Computed values

Ga4 Hg1 P4 Se1 (space group R3m, #160) was studied in PET-MAD-S 1.6 (machine-learned potential) (remark: without LO-TO splitting), where its maximum zone-center phonon frequency (no LO-TO splitting) equals 376 1/cm.